DFT results

PBEsol run on molybdenum sesquisulfide in P21/m, +2.25% biaxial strain in the (001) plane (remark: doubtful: the average over energy may be far from the value at the Fermi level itself, and can even change the other way) finished: density of electronic states g(E) within roughly 0.2 eV on either side of the Fermi level = 0.407 states/eV per atom
PET-MAD-S 1.6 (machine-learned potential) run on InAl4BP6 in Cm finished: volume = 20 Å^3/atom
DD-RSH-CAM run on SrH2F4 in Fddd finished: calculated lowest direct band-gap energy E_dir = 14.14 eV
PBEsol run on Au9InSn2 in P-6m2, -3% biaxial strain in the (0001) plane finished: density of electronic states g(E) within roughly 0.4 eV on either side of the Fermi level = 0.317 states/eV per atom, half-trace of the in-plane stress tensor (compression negative) = 0.113 GPa
SevenNet-l3i5 (machine-learned potential) run on Pb2STe in R3m, -0.5% biaxial strain in the (0001) plane finished: ΔE vs. the undeformed cell = 0.284 meV per atom, half-trace of the in-plane stress tensor (compression negative) = -0.294 GPa
r2SCAN run on MgVBr6 in R-3 finished: mass per unit volume = 4.360 g/cm^3, average nearest-neighbour interatomic distance = 2.516 Å, a-axis lattice constant = 6.467 Å, cell parameter along the c axis = 17.50 Å, ⟨d⟩ from the Br site to its 2 NNs = 2.585 Å
r2SCAN+SOC run on TiTaFeCo in F-43m finished: net magnetic moment μ = 0.5 μ_B/atom
CHGNet 0.3.0 (machine-learned potential) run on HfTaTi2O8 in C2/m finished: volume = 12 Å^3/atom